DFT results

compound, symmetry, system, theory, theoretical E_g [eV]
LaCmBr3Cl3, P-6, -3% axial strain in the [11-20] direction, HSE06, 5.03